Q: What does DFT (r2SCAN) give for ScTiP (100) (P4/nmm, No. 129) (13.0-Å-thick slab)?
A: The γ_surf is 1.9 J/m².

Task: estimate the r2SCAN+SOC result for a neutral Ga interstitial in YGa5Al (P4/mmm) (28-atom cell, from the pure elements).
Answer: formation energy E_f 0.1 eV

Q: What does hybrid DFT (HSE06) give for H substituting for O (site 2 of 4) in Ba2Sc2O5 (C2/c) (1 in 20)?
A: The a is 8.923 angstrom, the unit-cell parameter b is 8.663 angstrom, the c-axis length is 8.178 angstrom, the ⟨d⟩ from the doped site to its 2 NNs is 2.159 angstrom and the relative change in mean atomic volume is -0.744 %.

Q: What does DFT (r2SCAN) give for the (110) surface of WMoPt4 (P4/mmm) (5.8 Å film)?
A: The WF is 5.2 eV.